Formula & System & Method & Remark & Quadrupole coupling C_Q of ¹⁷O [MHz] \\
\hline
amorphous InGaZnO$_4$ generated with a cooling rate of 270 K/ps & O atom (bonded to 2 In and 2 Zn; 3.56 Å from the defect) at interstitial H (charge -1; as a hydroxyl; nearest metals Ga at 2.5 Å, In at 2.7 Å, Zn at 3.0 Å, In at 3.4 Å and In at 3.5 Å) & LAK on r²SCAN geometries & such values missed their lab check; a learned potential made the glass; it may ionize in a larger cell; metals trap two of the electrons, and in HSE06 such forms are almost never as stable as charge +1 & 1.97 \\